First-principles data

Calculations on monoclinic W$_{2}$SSe$_{3}$ (space group C2/m) (+3% [010]/[100] shear strain) with HSE06@PBE yield a calculated smallest valence-to-conduction band gap at the same k-point of 1.786 eV.